Calculated properties

thiophene adsorbed on bare CoSi2(111), ending in a Si-Co-Si trilayer, intact molecule, surface coverage 0.91 nm^-2 / vdW-DF2 / d_min(S_ads-Co_surf) 2.38 Å